Task: estimate the hybrid DFT (HSE06) result for Cs2TlAlF6 (space group Fm-3m).
Answer: volume per atom 19.1 Å^3/atom

Q: What does the learned potential PET-MAD, at its own relaxed structure and not DFT's give for Mg2WPt3 (space group P4/mmm, #123)?
A: The average atomic volume calculated with a machine-learning force field (MLFF) is 15.46 Å^3/atom, the formation energy predicted by a machine-learning potential is -0.658 eV/atom and the energy above competing phases from a machine-learned potential is 48 meV per atom.